First-principles data

## the reaction (Cp)* + O* → cyclo[CCHCHCHCH]* + OH* on Ir(111)
rev-vdW-DF2 results
remark: this method missed its lab check
reaction barrier referenced to the separately adsorbed reactants: 1.69 eV

## P21/c HfO2 with 6.25% of the cations replaced by Sn, epitaxial constraint: polar phase (001), biaxial strain +2%, orientation of lowest energy for this phase, 1 SQS, Hf30Sn2O64
r2SCAN+rVV10 results
remark: not checked against measurements
smallest pseudocubic lattice constant: 5.112 Å
middle pseudocubic lattice parameter: 5.116 Å
length of the longest pseudocubic cell edge: 5.340 Å

## wurtzite AlN, interstitial S diffusion, path: the lowest for long-range travel, charge 0
r2SCAN results
remark: a rival form or path lies close; not checked against measurements
migration energy Em at ΔV/V0 = -1.5% (hydrostatic): 1.357 eV
migration energy Em at ΔV/V0 = +1.5% (hydrostatic): 1.329 eV
Em at +2% biaxial (001) in-plane strain: 1.243 eV
migration energy at -1% strain under uniaxial stress along [100], most favorable orientation: 1.335 eV
migration energy at +1% strain under uniaxial stress along [100], most favorable orientation: 1.309 eV

## reaction In(CF3)3(g) + e⁻ → In(CF3)2⁻(g) + CF3(g)
B2GP-PLYP-D3(BJ)//ωB97X-D3(BJ) results
remark: not checked against measurements
thermochemical onset at 0 K: -0.59 eV

## Sn(NMe2)4 adsorbed on Ru(0001), with a full layer of H in fcc hollows, molecular adsorption, coverage 0.99 nm⁻²
r2SCAN+rVV10 results
remark: at best metastable, as a reacted form is lower in r2SCAN+rVV10
shortest nonbonded H···Ru distance between adsorbate H and surface Ru: 3.02 Å
largest Sn-N bond length change upon adsorption: 0.027 Å

## surface-bound SiBrI3 on silicon-terminated tetragonal MoSi2(112)
optB88-vdW//rev-vdW-DF2 results
remark: the same calculation in rev-vdW-DF2 missed its lab check on binding energies
harmonic Gibbs free energy of adsorption at 10 Pa and 200 °C: 0.40 eV
harmonic Gibbs free energy of adsorption at 10 Pa and 300 °C: 0.67 eV
harmonic Gibbs free energy of adsorption at 10 Pa and 400 °C: 0.93 eV

## first transition state encountered when aqueous Cl⁻ breaks the Ga-N bond of Ga(OH)2(H2O)-NHGa(OH)2(H2O) (a cluster representing GaN), 3 further explicit waters, etchant at 1 mol/L, a path on which the metal first binds the new group; at this point: Ga-Cl forms and H transfer
ωB97M-V/SMD//B3LYP-D4 results
Ga-N Wiberg bond order (bond to the leaving group): 0.50
q_IAO(central Ga): 1.24 e
charge of the departing N atom in the intrinsic atomic orbital basis: -0.96 e
bond order (Wiberg) of the nascent Ga–Cl bond: 0.35

## HCOO(ads) → CO2(ads) + H(ads) on the Mo(110) surface
rev-vdW-DF2 results
carbon-hydrogen distance in the activated complex (bond being broken): 1.59 Å
absolute value of the transition-state imaginary frequency, frozen slab: 775 cm^-1
net Bader charge of the adsorbate at the transition state: -1.40 e
ZPE(TS) − ZPE(reactant state): -0.17 eV

## initially bare TiN(100) after substitution of 2.8 N per nm², each by 3 Cl, removal of one surface atom as Ti(g), cell area 0.71 nm²
RPBE//r2SCAN+rVV10 results
remark: not checked against measurements; a rebuilt layer, which a real surface needn't reach; an upper bound
E_removal (easiest site found, any ligands from the surface): 6.25 eV

## wurtzite ZnO, Li substitutional on Zn, N_defect = 1e20 cm^-3, charge state -1, free-carrier scattering omitted
PBEsol (partly with r2SCAN force constants) + T-matrix and Boltzmann transport results
remark: the same calculation in r2SCAN missed its lab check on dopants that give free carriers; the defect's scattering is probably a little low
mean defect-induced phonon scattering rate at 1.5 THz: 1.1 ns⁻¹
mean defect-induced phonon scattering rate at 2 THz: 3.3 ns⁻¹
mean defect-induced phonon scattering rate at 3 THz: 27 ns⁻¹
mean defect-induced phonon scattering rate at 4 THz: 45 ns⁻¹

## cleavage of hydrogen from surface-bound CH3CCH, with CH3CC and H both staying adsorbed, on Mo5Si3(110) terminated by silicon
harmonic transition-state theory on r2SCAN+rVV10//rev-vdW-DF2 results
remark: the same calculation in rev-vdW-DF2 missed its lab check on barriers
log10(kf/s⁻¹) at 200 °C: -1.9
log10(kf/s⁻¹) at 300 °C: 0.8
log10(kf/s⁻¹) at 400 °C: 2.8
log10 kb (s⁻¹ per site, unit coverages) at 300 °C: 2.1
log10 of the probability of reaction per surface impingement from the gas at 300 °C: 0.0

## reduced-density amorphous InGaZnO4 (ρ = 5.24 g cm⁻³), H atom (neighbours Zn at 1.81 Å (which has 3 O), In at 1.97 Å (4 O); nearest O at 2.79 and 2.97 Å) at an O vacancy holding one H (charge +1; as H on metal; the missing O was bonded to 1 In, 1 Ga and 1 Zn; nearest metals Zn at 1.9 Å, In at 2.2 Å, Zn at 2.7 Å, Ga at 2.9 Å and In at 3.2 Å)
LAK on r2SCAN geometries results
remark: such values missed their lab check, which had only other elements; a learned potential made the glass
C_Q(²H): 0.055 MHz
quadrupolar asymmetry: 0.08

## polar o-ZrO2 with 6.25% of the cations replaced by Si, (001) film, εxx = εyy = -3%, single SQS cell (Zr30Si2O64), lowest unconstrained switching pathway found, 32 f.u. switched
HSE06 on r2SCAN+rVV10 geometries results
calculated band gap (at the transition state): 5.37 eV

## slab model of the monoclinic ZrO2 (-111) surface (P21/c, free-standing, 6 cation layers), bare, doped with 2 N for O and 1 O vacancy per 44 Å² cell, dopants in the second cation layer
r2SCAN+rVV10 results
remark: not checked against measurements; the k-mesh can miss a band edge
ionization energy of the surface near the dopants: 6.95 eV
IE (face away from the dopants): 6.66 eV
EA (surface nearest the dopants): 3.65 eV
electron affinity (EA) at the face farther from the dopants: 3.35 eV
calculated band gap (counting any surface states): 3.30 eV

## zero-bias MIM junction of FE ZrO2(001) (Pca2_1) with Pd(111) on both sides, 8 cation layers thick, fcc Pd strained to match the film, abrupt interfaces, single domain, polarization referenced to cubic fluorite
TASK on r2SCAN+rVV10 geometries results
remark: not checked against measurements; the electrode is strained by up to 5.9%
Ez in the film (+z along the out-of-plane polarization): 2.1 MV/cm

## Pt(111) whose terrace holds 0.9 F atoms per nm², etch step *PtF4 + *F → PtF5(g) (the Pt is an adatom, and takes F from the terrace), cell area 1.07 nm²
r2SCAN+rVV10 results
remark: not checked against measurements; its electronic state is in doubt; the initial surface has a lower form
reaction energy to the adsorbed products, before desorption: 0.25 eV

## α-cristobalite SiO2(101) with 4.9 single silanols per nm², reaction O-H* + O-AlCl2* → (O)2AlCl* + HCl (later ligand exchange; following O-H* + AlCl3 → O-AlCl2* + HCl; the grafted Al is bonded to one O and one OH of the surface), 1.63 nm² cell
RPBE//r2SCAN+rVV10 results
remark: not checked against measurements
ΔE to the non-interacting products (reaction energy): 1.08 eV
reaction energy to the separated products at the best site found: 1.04 eV
reaction energy to the adsorbed products, before desorption: 1.04 eV
desorption energy of the gaseous product: 0.03 eV

## gaseous Te(NMe2)2, name: bis(dimethylamido)tellurium
ωB97M-V//ωB97X-D3(BJ) results
contribution of tellurium 5p atomic orbitals to the molecular orbital holding the excess electron in the relaxed anion: 49 %
contribution of nitrogen 2p atomic orbitals to the molecular orbital holding the excess electron in the relaxed anion: 36 %
contribution of hydrogen 1s atomic orbitals to the molecular orbital holding the excess electron in the relaxed anion: 6 %
proportion of the added electron's orbital lying outside the occupied shells of the free atoms at the optimized anion geometry: 4 %
RMS radius of the excess-electron orbital in the relaxed anion: 2.2 Å

## added Ga atom in a-SiO2, in charge state +1, mean value across supercells
r2SCAN results
remark: a learned potential made the glass
Bader charge of Ga at the start of migration: 0.87 e
M_tot at the migration IS: 0 μB
first-neighbor distance of Ga at the starting point of the migration path: 2.44 Å
elastic strain energy of the glass network at the start of migration: 0.33 eV

## the gas-phase dissociation OAc → CO2 + CH3, parent molecule: the neutral radical of the acetato ligand
ωB97M-V//ωB97X-D3(BJ) results
remark: not checked against measurements
0 K bond dissociation energy: -0.61 eV

## trimethyl(pyrrolidino)silane adsorbed on Si(100)-(2×1), with one OH and one H on each dimer, and every OH on the same side of the row, molecular adsorption, coverage 0.85 nm⁻²
r2SCAN+rVV10 results
adsorbate charge state from Bader charge analysis (net charge, electron gain negative): 0.09 e
adsorbate-induced shift of the vacuum level: -0.56 eV

## HfSb2 [P4/nmm, #129], cell and coordinates from the r²SCAN meta-GGA
r2SCAN+SOC + Boltzmann transport with a constant relaxation time results
remark: the same calculation in r2SCAN missed its lab check on Hall coefficients for a constant mean free path; may not be converged; so anisotropic that a polycrystal's value can lie far from the mean
ordinary RH at 295 K (H ∥ a, low-field limit, negative if electron-like): -7.55 ×10⁻¹⁰ m³/C
low-field ordinary Hall coeff. (295 K, B ∥ c, n-type negative): -0.312 ×10⁻¹⁰ m³/C
direction-averaged initial slope dρ_H/dB of the ordinary Hall resistivity at 295 K (negative if electron-like): -5.14 ×10⁻¹⁰ m³/C

## Si3N4 (amorphous, surface NH2: 4.3 nm⁻², surface NH: 4.3 nm⁻²), etch step (*N)3Si(NH2) + HF(g) + NH3(g) → (*N)2SiF(NH2) + *NH + NH3(g) (HF breaking the Si-N back bond, with NH3 as the proton's relay), initial d(Si-N) = 1.72, 1.75, 1.77, 1.77 Å at the reacting Si, 1.77 Å bond broken, cell area 1.16 nm²
transition-state theory on rev-vdW-DF2//r2SCAN+rVV10 results
remark: r2SCAN+rVV10 missed its lab check on barriers; its edge-sharing tetrahedra may be unusually reactive; one patch of a glass that a learned potential made; one site of one small amorphous model; the surface is metastable, as it has a lower form
decadic logarithm of the barrier-crossing rate constant in s⁻¹ from the adsorbed state at 25 °C: -20.6
decadic logarithm of the barrier-crossing rate constant in s⁻¹ from the adsorbed state at 250 °C: -7.0
decadic logarithm of the barrier-crossing rate constant in s⁻¹ from the adsorbed state at 600 °C: 0.2

## gas-phase dissociative electron attachment e⁻ + GeH3Ph → GeH3⁻ + Ph
PBE0-D3(BJ)//ωB97X-D3(BJ) results
remark: not checked against measurements
thermochemical onset at 0 K: 2.04 eV